Simulation summary

magnesium aluminum oxide spinel, As_O | r²SCAN | distance from the As atom to its nearest neighbour, Mg (charge +2): 2.52 Å | displacement of the As atom from the lattice site (charge +2): 0.76 Å | distance from the As atom to its nearest neighbour, Mg (charge +1): 2.42 Å | displacement of the As atom from the lattice site (charge +1): 0.63 Å | distance from the As atom to its nearest neighbour, Al (charge 0): 2.31 Å | displacement of the As atom from the lattice site (charge 0): 0.54 Å